Computed values

compound & symmetry & system & theory & result \\
\hline
NaLu$_6$Pt$_7$ & R$\bar{3}$ & (21$\bar{3}$0) slab & r²SCAN & surface energy σ 1.3 J m-2 \\
GeNb$_3$S$_6$ & P6$_3$/mcm & - & r²SCAN & weighted surface energy γ̄ (Wulff shape) 0.28 J m-2; surface area fraction of the dominant form on the equilibrium crystal shape 80 %; flatness of the minimum-surface-energy crystal shape 8.63; elongation of the equilibrium crystal shape 1 \\